At the DFT-PBEsol level, Li2CoCrO4 (C2/m) (under uniaxial strain of +1.5% in the [001] direction, other dimensions fixed) shows a magnetic moment of 0.00 μB/atom.